Crystal; Symmetry; Method; Result
Y12Pd6Bi; #204; r2SCAN meta-GGA; "shortest Y–Pd bond length 2.68 angstrom; shortest Y–Bi bond length 3.55 angstrom"
BaSrZnF6; P-31c; r2SCAN meta-GGA; "effective hole mass parallel to the ab plane 12 mₑ; mh* (∥ c) 6.3 mₑ"